Calculated properties

r²SCAN molecular dynamics gives the recoil ejection of HfF2 from the surface of m-HfO$_2$($\bar{1}$11) surface, modified from bare by replacing O with 2 F (0.8 nm⁻²) (21.24 eV recoil along the outward surface normal applied to HfF$_2$ as a unit, bridging ligands included, 5 Hf-O and 3 F-Hf surface bonds, Hf 1.23 Å beneath the topmost atom, 1.31 nm² supercell, T = 0 K, single MD trajectory, fragment taken as the kicked atoms with any ligands carried along, less any that detached) a Δz of the departing fragment at 129.7 fs of 3.52 angstrom, a Δz of the departing fragment at 171.08 fs of 4.01 angstrom and a Δz of the departing fragment at 222.78 fs of 4.50 angstrom.